Calculations on a surface O atom (bonded to 3 Al, and to Ta of the adsorbate; 1.7 Å below the adsorbate-free surface's top heavy atom) beside intact adsorbed TaF5 on amorphous Al2O3 with 7.2 OH per nm² (coverage 0.90 per nm²) with PBEsol ΔSCF on r²SCAN+rVV10 geometries (remark: its lab check passed, but had no case like this; one small patch, and a learned potential made the glass; the surface is metastable, as it has a lower form; a bond of the surface opens) yield a core-level O 1s binding energy (from the vacuum level of the adsorbate-free surface, calibrated to one measured line) of 536.17 eV and a core-level O 1s binding-energy shift (relative to the substrate's own line) of 0.12 eV.
With PBEsol ΔSCF on r²SCAN+rVV10 geometries, we obtain for an O atom (bonded to P) of gaseous phosphoryl chloride (POCl3) (isolated gas-phase molecule) a core-level O 1s binding energy (from the vacuum level, calibrated to one measured line) of 538.01 eV and a core-level O 1s binding-energy shift (relative to O bonded to 2 H in gaseous H2O) of -1.89 eV.
Calculations on a surface O atom (bonded to Si, and to Al of the adsorbate; 2.2 Å below the adsorbate-free surface's top heavy atom) beside reacted AlHMe2 (split into C2H6Al (on O) and H (on Si)) on a-SiO$_2$ with OH coverage of 4.1 nm⁻² (adsorbed at a surface density of 0.69 × 10¹⁴ per cm²) with r²SCAN ΔSCF on r²SCAN+rVV10 geometries (remark: its lab check passed, but had no case like this; one small patch, and a learned potential made the glass; the surface is metastable, as it has a lower form; other products may be lower) yield a core-level O 1s binding energy (from the vacuum level of the adsorbate-free surface, calibrated to one measured line) of 536.81 eV, a core-level O 1s binding-energy shift (relative to the substrate's own line) of -1.39 eV, an initial-state part of the O 1s shift (relative to the substrate's own line) of -1.10 eV and a final-state (screening) part of the O 1s shift (relative to the substrate's own line) of -0.29 eV.
Calculations on an O atom (bonded to 2 Si at 1.61 to 1.62 Å with an angle of 146°; 2.5 Å from the defect's centre; 3.5 Å into the amorphous SiO2 from the electrode's outer plane) at F on O's site (2.4 Å into the amorphous SiO2 from the electrode's outer plane) in a stack of sandwich of non-crystalline SiO$_2$ between ruthenium (0001) slabs enriched in oxygen by 1.1 atoms per nm² with r²SCAN ΔSCF (remark: atoms' shifts narrowly missed their lab check; one small model of the interface; the oxide's binding energies are probably too high) yield a core-level O 1s binding energy (from the Fermi level, calibrated to one measured line) of 532.81 eV.
With PBEsol ΔSCF on r²SCAN+rVV10 geometries, we obtain for a surface O atom (bonded to 2 H and Hf; donating an H bond to Cl, donating an H bond to O; 0.1 Å below the adsorbate-free surface's top heavy atom) beside intact adsorbed ZrCl4 on a-HfO$_2$ with OH coverage of 6.7 nm⁻² (adsorbed at a surface density of 0.84 × 10¹⁴ per cm²) (remark: its lab check passed, but had no case like this; one small patch, and a learned potential made the glass; a bond of the surface opens) a core-level O 1s binding energy (from the vacuum level of the adsorbate-free surface, calibrated to one measured line) of 538.06 eV and a core-level O 1s binding-energy shift (relative to the substrate's own line) of 3.55 eV.
With r²SCAN ΔSCF on r²SCAN+rVV10 geometries, we obtain for an O atom (in H2O; bonded to 2 H, and to Ir of the surface; donating an H bond to O) of reacted H2O2 (split into H2O (on Ir) and O (on Ir)) on adsorbate-free Ir(111) (adsorbed at a surface density of 0.98 × 10¹⁴ per cm²) (remark: other products may be lower) a core-level O 1s binding energy (from the Fermi level, calibrated to one measured line) of 533.23 eV.
With PBEsol ΔSCF on r²SCAN+rVV10 geometries, we obtain for a surface O atom (bonded to 2 Zr, and to Al of the adsorbate; 0.1 Å above the adsorbate-free surface's top heavy atom; one of 2 alike) beside reacted AlCl3 (split into AlCl2 (on O and Zr) and Cl (on Zr)) on bare monoclinic-phase ZrO$_2$ ($\bar{1}$11) substrate (adsorbed at a surface density of 0.75 × 10¹⁴ per cm²) (remark: its lab check passed, but had no case like this; other products may be lower) a core-level O 1s binding energy (from the vacuum level of the adsorbate-free surface, calibrated to one measured line) of 535.54 eV and a core-level O 1s binding-energy shift (relative to the substrate's own line) of 0.20 eV.
Calculations on an O atom (in CH3O; bonded to C, and to Si of the surface) of reacted MeOH (split into CH3O (on Si) and H (on N)) on clean (0001) surface of β-Si$_3$N$_4$ (adsorbed at a surface density of 0.67 × 10¹⁴ per cm²) with PBEsol ΔSCF on r²SCAN+rVV10 geometries (remark: its lab check passed, but had no case like this; the surface is metastable, as it has a lower form; other products may be lower) yield a core-level O 1s binding energy (from the vacuum level of the adsorbate-free surface, calibrated to one measured line) of 537.44 eV.
Calculations on an O atom (bonded to H and C; donating an H bond to O) of intact adsorbed tBuCOOH on Ru(0001), with a quarter layer of O in hcp hollows (2×2) (coverage 0.99 per nm²) with r²SCAN ΔSCF on r²SCAN+rVV10 geometries (remark: its lab check passed, but had no case like this) yield a core-level O 1s binding energy (from the Fermi level, calibrated to one measured line) of 533.24 eV.
With r²SCAN ΔSCF on r²SCAN+rVV10 geometries, we obtain for an O atom (in C6H5CoO; bonded to C, and to 2 W of the surface) of reacted CoCp(CO)2 (split into C6H5CoO (on W) and CO (on W)) on bare W(110) (coverage 0.88 per nm²) (remark: its lab check passed, but had no case like this; other products may be lower) a core-level O 1s binding energy (from the Fermi level, calibrated to one measured line) of 531.20 eV.
With PBEsol ΔSCF on r²SCAN+rVV10 geometries, we obtain for a surface O atom (bonded to 2 Zn, and to B of the adsorbate; accepting an H bond from O; 1.2 Å below the adsorbate-free surface's top heavy atom) beside intact adsorbed BCl3 on a-InGaZnO$_4$ with OH coverage of 6.9 nm⁻² (adsorbed at a surface density of 0.86 × 10¹⁴ per cm²) (remark: its lab check passed, but had no case like this; one small patch, and a learned potential made the glass; the surface is metastable, as it has a lower form; a bond of the surface opens) a core-level O 1s binding energy (from the vacuum level of the adsorbate-free surface, calibrated to one measured line) of 536.07 eV and a core-level O 1s binding-energy shift (relative to the substrate's own line) of 1.42 eV.
With r²SCAN ΔSCF on r²SCAN+rVV10 geometries, we obtain for an O atom (bonded to H and C, and to Ti of the surface) of intact adsorbed MeOH on clean TiN(100) (adsorbed at a surface density of 0.86 × 10¹⁴ per cm²) (remark: its lab check passed, but had no case like this) a core-level O 1s binding energy (from the Fermi level, calibrated to one measured line) of 534.45 eV.
With PBEsol ΔSCF on r²SCAN+rVV10 geometries, we obtain for an O atom (in C2H4O2; bonded to H and C) of reacted acetic acid (inserted into a surface Si-Si bond) on H-terminated Si(100)-(2×1) (one H per dimer atom) (adsorbed at a surface density of 0.85 × 10¹⁴ per cm²) (remark: other products may be lower) a core-level O 1s binding energy (from the vacuum level of the adsorbate-free surface, calibrated to one measured line) of 537.62 eV.
With LAK ΔSCF on r²SCAN geometries, we obtain for an O atom (bonded to 2 Ti at 1.87 to 1.98 Å and 1 Hf at 2.03 Å; 1.6 Å into the monoclinic HfO2(010) from the electrode's outer plane) in a stack of monoclinic HfO2(010) between TiN(001) electrodes with 7.5 more O per nm² (remark: atoms' shifts narrowly missed their lab check; one small model of the interface; the oxide's binding energies are probably too high) a core-level O 1s binding energy (from the Fermi level, calibrated to one measured line) of 529.78 eV.
Calculations on a surface O atom (bonded to H and 2 Zn; donating an H bond to O; 0.2 Å above the adsorbate-free surface's top heavy atom) beside reacted EtOH (split into C2H5O (on Zn) and H (on O)) on hydroxylated wurtzite ZnO(0001) (5.6 bridging OH/nm²) (adsorbed at a surface density of 0.92 × 10¹⁴ per cm²) with r²SCAN ΔSCF on r²SCAN+rVV10 geometries (remark: the slab has an unscreened polarization field; the slab's own field lowers the top's lines by roughly 0.2 eV against the substrate's; other products may be lower) yield a core-level O 1s binding energy (from the vacuum level of the adsorbate-free surface, calibrated to one measured line) of 533.49 eV, a core-level O 1s binding-energy shift (relative to the substrate's own line) of 0.22 eV and an initial-state part of the O 1s shift (relative to the substrate's own line) of -0.67 eV.
With PBEsol ΔSCF on HSE06 geometries, we obtain for the mean line of the regular O atoms inside the amorphous Si2N2O in a stack of Si$_2$N$_2$O/Si(001) (remark: one small model of the interface) a core-level O 1s binding energy (from the valence band maximum of Si, calibrated to one measured line) of 531.99 eV.